{"formula": "Cu2PtSc", "sg": "I4/mmm, no. 139", "xc": "r²SCAN, harmonic", "lowest zone-center optical phonon frequency from r2SCAN (imaginary modes shown as negative) [1/cm]": 131, "frequency of the top phonon branch at Γ at the r2SCAN level, ignoring LO-TO splitting [1/cm]": 254, "min. cell-doubling phonon freq. (r2SCAN, imaginary as negative) [1/cm]": 66, "largest-magnitude imaginary frequency in the r2SCAN phonon spectrum (shown as negative, 0 if none) [1/cm]": 0, "r²SCAN maximum phonon frequency ω_max [1/cm]": 287, "r²SCAN mean phonon frequency [1/cm]": 156}
{"formula": "tetragonal Ru2Sr3O7", "xc": "r²SCAN", "theoretical density [g/cc]": 6.08, "E_compound − E_competing phases [meV atom⁻¹]": 6, "cohesive energy [eV atom⁻¹]": 5.37, "DOS at the Fermi level [per eV per atom]": 0.17}
{"formula": "Sb2TeS2", "sg": "R-3m, no. 166", "xc": "HSE06 with spin-orbit coupling", "Eg,dir − Eg (HSE06+SOC) [eV]": 0.07, "spin–orbit lowering of the HSE06 gap Eg [eV]": 0.11}
{"formula": "Ga4GeSb2Te", "sg": "I-42m", "xc": "r²SCAN", "V/N [A^3/atom]": 27.7}
{"formula": "VCrMgO4", "sg": "Imma, no. 74", "xc": "r²SCAN+U", "site magnetic moment (max.) [μB]": 2.44, "μ_0M_s [T]": 0.16, "E(lowest non-FM order) − E(FM) [meV per magnetic atom]": -33}
{"formula": "ZnEr2Ge3", "sg": "Fmmm, no. 69", "xc": "r²SCAN", "G-modulus [GPa]": 16, "modulus of elasticity in tension [GPa]": 44}
{"formula": "Sn2ZnHgAs4", "sg": "I-4, no. 82", "case": "temperature: 300", "xc": "Boltzmann equation in the hybrid HSE06+D3", "mean ratio of phonon linewidth to phonon frequency at 300 K from the Boltzmann equation with HSE06 force constants [%]": 1.13, "off-diagonal share of the lattice thermal conductivity at 300 K in an HSE06 BTE calculation [%]": 1.47}
{"formula": "GaCdAsS", "sg": "R3m, no. 160", "xc": "HSE", "calculated E_gap [eV]": 1.47}